First-principles data

Within r²SCAN+rVV10, orthorhombic FeLi₂N₂ in Ibam, orthorhombic is found to have a maximum on-site magnetic moment of 2.29 Bohr magnetons, a saturation magnetization of 0.00 T and an energy change from FM to the most stable non-FM ordering of -234 meV per magnetic atom. tetragonal Co₂MnH₃ in I4₁/amd, tetragonal was studied in r²SCAN, where its cell volume per atom equals 6.7 Å3/atom. Within GGA-PBE, hexagonal Y₇As₃ in P6₃mc, hexagonal is found to have a maximum on-site magnetic moment of 0.05 Bohr magnetons, a saturation magnetization of 0.02 T and an abs((N_↑ − N_↓)/(N_↑ + N_↓)) at E_F of 11 %. hexagonal ScHS in P-6m2, hexagonal was studied in r²SCAN+rVV10, where its density equals 3.50 g/cm3, its E_compound − E_competing phases equals -77 meV per atom and its atomization energy per atom equals 4.82 eV/atom. triclinic FeLi₂O₃ in P-1, triclinic was studied in PBEsol+DMFT at 600 K, paramagnetic, where its largest instantaneous local magnetic moment along one axis from DMFT equals 3.92 Bohr magnetons, its maximum single-axis long-lived local moment of the paramagnetic phase from DMFT equals 3.8 Bohr magnetons and its paramagnetic bandgap E_g calculated with DMFT equals 0.8 eV. Within r²SCAN+U, rhombohedral Fe₅ZnO₈ in R3m, rhombohedral is found to have a density of 5.21 g/cm3. Within r²SCAN, hexagonal Pt₂SrBaAs₂ in P6₃/mmc, hexagonal is found to have a cell volume per atom of 24.8 Å3/atom. monoclinic ordered Sr₀.₂₅Ca₀.₇₅S in C2/m, monoclinic was studied in HSEsol, where its calculated band gap equals 3.24 eV. Within r²SCAN, half-Heusler RuVSb is found to have a density of 8.39 g/cm3 and an atomization energy per atom of 4.82 eV/atom. Within r²SCAN, hexagonal PtLaGe in P-6m2, hexagonal is found to have a net magnetic moment μ of 0.00 μ_B/atom. tetragonal Mn₂BeCs₂Te₄ in P4₂/nnm, tetragonal was studied in r²SCAN+rVV10, where its net magnetic moment μ equals 0.00 μ_B/atom. triclinic P₄N₃Cl₁₁ in P1, triclinic was studied in r²SCAN+D4, where its cell volume per atom equals 25.4 Å3/atom. monoclinic Th₅Si₂C in C2/c, monoclinic was studied in r²SCAN, where its net magnetic moment μ equals 0.04 μ_B/atom. tetragonal HSF in I-4, tetragonal was studied in r²SCAN+D4, where its net magnetic moment μ equals 0.00 μ_B/atom. orthorhombic MnNa₂P₂ in Ibam, orthorhombic was studied in r²SCAN, where its net magnetic moment μ equals 0.00 μ_B/atom. Within r²SCAN+rVV10, YCu2Br6 in C2/m is found to have an E_f of -1.13 eV/atom.